DFT results

Q: What does r2SCAN with a full core hole give for an O atom (neighbours Ga at 1.85 Å (which has 5 O), Ga at 2.08 Å (5 O), In at 2.22 Å (6 O)) in amorphous oxide with a metal composition of In:Ga:Zn = 2:3:1 (no defects, quench #6, broadening = 1 eV, energy calibrated to expt. ZnO peak) (remark: not checked against measurements; a learned potential made the glass)?
A: The absolute height of the 1st of 3 peaks in the oxygen K-edge absorption spectrum is 0.75 Mb, the absolute height of the 2nd of 3 peaks in the oxygen K-edge absorption spectrum is 0.80 Mb and the O K-edge XANES peak cross-section (peak 3 of 3) is 0.78 Mb.

Q: What does LAK with a full core hole on r2SCAN geometries give for an O atom (neighbours Zn at 1.88 Å (which has 4 O), In at 2.02 Å (5 O), In at 2.08 Å (6 O); 3.49 Å from the defect) at an O vacancy (charge +2; the missing O was bonded to 4 In; nearest metals In at 2.3 Å, In at 2.7 Å, In at 2.7 Å, In at 2.9 Å and In at 3.5 Å) in non-crystalline In-Zn oxide of metal composition In:Zn = 5:1 (broadened by 1 eV, energy scale aligned to the experimental peak of ZnO) (remark: not checked against measurements; a learned potential made the glass; includes a lasting rearrangement of the glass)?
A: The absolute height of the 1st of 5 peaks in the oxygen K-edge absorption spectrum is 0.88 Mb, the absolute height of the 2nd of 5 peaks in the oxygen K-edge absorption spectrum is 0.60 Mb, the O K-edge XANES peak cross-section (peak 3 of 5) is 0.66 Mb, the peak absorption cross section σ$_{peak}$ at the oxygen K edge (4th peak out of 5) is 0.66 Mb and the peak absorption cross section σ$_{peak}$ at the oxygen K edge (5th peak out of 5) is 0.39 Mb.

Task: estimate the r2SCAN with half a core hole result for an O atom (of a hydroxyl; neighbours Ga at 1.85 Å (which has 4 O), Zn at 2.00 Å (4 O); H at 0.974 Å; 0.97 Å from the defect) at interstitial H (charge +1; as a hydroxyl; nearest metals Ga at 2.4 Å, Zn at 2.5 Å, Ga at 3.2 Å, Ga at 3.3 Å and In at 3.4 Å) in a-InGaZnO$_4$ cooled at a rate of 270 × 10¹² K/s (broadened by 1 eV, energy scale aligned to the experimental peak of ZnO) (remark: not checked against measurements; a learned potential made the glass).
Answer: O K-edge XAS cross section at the maximum of the sole peak 1.50 Mb

Task: estimate the LAK with a full core hole on r2SCAN geometries result for an O atom (neighbours Ga at 1.90 Å (which has 4 O), Ga at 1.95 Å (5 O), In at 2.07 Å (6 O)) in amorphous oxide with a metal composition of In:Ga:Zn = 3:2:1 (no defects, quench #3, broadening = 1 eV, energy calibrated to expt. ZnO peak) (remark: not checked against measurements; a learned potential made the glass).
Answer: absolute height of the 1st of 3 peaks in the oxygen K-edge absorption spectrum 0.88 Mb, absolute height of the 2nd of 3 peaks in the oxygen K-edge absorption spectrum 0.89 Mb and O K-edge XANES peak cross-section (peak 3 of 3) 0.52 Mb

Q: What does r2SCAN with half a core hole give for an O atom (neighbours In at 2.06 Å (which has 4 O), In at 2.10 Å (5 O), In at 2.21 Å (6 O); 2.65 Å from the defect) at an O vacancy (charge +2; the missing O was bonded to 3 In; nearest metals In at 2.1 Å, In at 2.2 Å, In at 2.5 Å, In at 3.4 Å and In at 3.8 Å) in am-In$_2$O$_3$ (broadened by 1 eV, energy scale aligned to the experimental peak of ZnO) (remark: not checked against measurements; a learned potential made the glass)?
A: The absolute height of the 1st of 2 peaks in the oxygen K-edge absorption spectrum is 1.22 Mb and the absolute height of the 2nd of 2 peaks in the oxygen K-edge absorption spectrum is 0.74 Mb.

Q: What does LAK with a full core hole on r2SCAN geometries give for an O atom (of a hydroxyl; neighbours In at 2.11 Å (which has 5 O), In at 2.12 Å (6 O); H at 0.973 Å; 0.97 Å from the defect) at interstitial H (charge +1; as a hydroxyl; nearest metals In at 2.7 Å, In at 2.7 Å, In at 2.8 Å, Ga at 3.0 Å and Ga at 3.4 Å) in non-crystalline In-Ga oxide of metal composition In:Ga = 1:1 (broadened by 1 eV, energy scale aligned to the experimental peak of ZnO) (remark: not checked against measurements; a learned potential made the glass)?
A: The absolute height of the 1st of 3 peaks in the oxygen K-edge absorption spectrum is 0.77 Mb, the absolute height of the 2nd of 3 peaks in the oxygen K-edge absorption spectrum is 1.05 Mb and the O K-edge XANES peak cross-section (peak 3 of 3) is 1.02 Mb.

Task: estimate the LAK with a full core hole on r2SCAN geometries result for an O atom (neighbours Zn at 2.02 Å (which has 4 O), In at 2.10 Å (5 O), In at 2.14 Å (4 O), In at 2.19 Å (6 O)) in non-crystalline In-Zn oxide of metal composition In:Zn = 2:1 (no defects, quench #6, broadening = 1 eV, energy calibrated to expt. ZnO peak) (remark: not checked against measurements; a learned potential made the glass).
Answer: absolute height of the 1st of 2 peaks in the oxygen K-edge absorption spectrum 1.00 Mb and absolute height of the 2nd of 2 peaks in the oxygen K-edge absorption spectrum 0.89 Mb

Q: What does r2SCAN with a full core hole give for an O atom (neighbours Ga at 1.84 Å (which has 4 O), Zn at 1.89 Å (4 O), Ga at 1.90 Å (4 O); 2.04 Å from the defect) at an O vacancy (charge +2; the missing O was bonded to 1 Ga and 2 Zn; nearest metals Zn at 1.9 Å, Ga at 2.2 Å, Zn at 2.6 Å, Ga at 3.2 Å and Ga at 3.9 Å) in amorphous Ga-Zn oxide (Ga:Zn = 1:2) (1 eV broadening, energy scale calibrated to ZnO's measured peak) (remark: not checked against measurements; a learned potential made the glass; includes a lasting rearrangement of the glass)?
A: The O K-edge XAS cross section at the maximum of the sole peak is 1.18 Mb.

Q: What does r2SCAN with a full core hole give for an O atom (neighbours In at 2.12 Å (which has 6 O), In at 2.16 Å (6 O), In at 2.17 Å (6 O), In at 2.26 Å (5 O)) in amorphous oxide with a metal composition of In:Ga:Zn = 4:1:1 (no defects, quench #5, broadening = 1 eV, energy calibrated to expt. ZnO peak) (remark: not checked against measurements; a learned potential made the glass)?
A: The absolute height of the 1st of 2 peaks in the oxygen K-edge absorption spectrum is 0.86 Mb and the absolute height of the 2nd of 2 peaks in the oxygen K-edge absorption spectrum is 1.04 Mb.

Task: estimate the r2SCAN with a full core hole result for an O atom (neighbours Ga at 1.82 Å (which has 4 O), Zn at 1.98 Å (4 O), In at 2.06 Å (4 O)) in amorphous oxide with a metal composition of In:Ga:Zn = 1:3:6 (no defects, quench #7, broadening = 1 eV, energy calibrated to expt. ZnO peak) (remark: not checked against measurements; a learned potential made the glass).
Answer: absolute height of the 1st of 2 peaks in the oxygen K-edge absorption spectrum 0.88 Mb and absolute height of the 2nd of 2 peaks in the oxygen K-edge absorption spectrum 1.21 Mb

Q: What does r2SCAN with half a core hole give for an O atom (of a hydroxyl; neighbours Ga at 2.08 Å (which has 5 O), Ga at 2.13 Å (5 O), In at 2.20 Å (6 O); H at 1.000 Å; 1.0 Å from the defect) at interstitial H (charge +1; as a hydroxyl; nearest metals In at 2.5 Å, In at 2.5 Å, In at 2.7 Å, Ga at 2.7 Å and Ga at 2.7 Å) in non-crystalline In-Ga oxide of metal composition In:Ga = 1:2 (broadened by 1 eV, energy scale aligned to the experimental peak of ZnO) (remark: not checked against measurements; a learned potential made the glass)?
A: The absolute height of the 1st of 2 peaks in the oxygen K-edge absorption spectrum is 0.83 Mb and the absolute height of the 2nd of 2 peaks in the oxygen K-edge absorption spectrum is 1.78 Mb.

Task: estimate the r2SCAN with a full core hole result for an O atom (neighbours Zn at 1.92 Å (which has 4 O), Zn at 1.94 Å (4 O), Zn at 1.96 Å (4 O), Zn at 2.25 Å (5 O)) in non-crystalline In-Zn oxide of metal composition In:Zn = 1:3 (defect-free, quenched sample 5, rearranged to a lower-energy structure, broadened by 1 eV, energy axis aligned to the experimental ZnO peak) (remark: not checked against measurements; a learned potential made the glass).
Answer: absolute height of the 1st of 2 peaks in the oxygen K-edge absorption spectrum 1.05 Mb and absolute height of the 2nd of 2 peaks in the oxygen K-edge absorption spectrum 0.57 Mb

Q: What does LAK with a full core hole on r2SCAN geometries give for an O atom (neighbours Ga at 1.86 Å (which has 5 O), In at 2.02 Å (4 O), In at 2.20 Å (6 O)) in non-crystalline In-Ga oxide of metal composition In:Ga = 3:1 (no defects, quench #7, broadening = 1 eV, energy calibrated to expt. ZnO peak) (remark: not checked against measurements; a learned potential made the glass)?
A: The absolute height of the 1st of 4 peaks in the oxygen K-edge absorption spectrum is 0.72 Mb, the absolute height of the 2nd of 4 peaks in the oxygen K-edge absorption spectrum is 0.71 Mb, the O K-edge XANES peak cross-section (peak 3 of 4) is 0.66 Mb and the peak absorption cross section σ$_{peak}$ at the oxygen K edge (4th peak out of 4) is 0.78 Mb.

Task: estimate the r2SCAN with a full core hole result for an O atom (neighbours Zn at 2.07 Å (which has 4 O), In at 2.11 Å (4 O), In at 2.12 Å (4 O), Zn at 2.23 Å (4 O); 2.32 Å from the defect) at an O vacancy (charge +2; the missing O was bonded to 3 In and 1 Zn; nearest metals In at 2.3 Å, In at 2.4 Å, In at 2.7 Å, Zn at 2.8 Å and Zn at 3.2 Å) in amorphous In-Zn oxide (In:Zn = 1:5) (1 eV broadening, energy scale calibrated to ZnO's measured peak) (remark: not checked against measurements; a learned potential made the glass).
Answer: absolute height of the 1st of 4 peaks in the oxygen K-edge absorption spectrum 0.89 Mb, absolute height of the 2nd of 4 peaks in the oxygen K-edge absorption spectrum 0.97 Mb, O K-edge XANES peak cross-section (peak 3 of 4) 0.43 Mb and peak absorption cross section σ$_{peak}$ at the oxygen K edge (4th peak out of 4) 0.40 Mb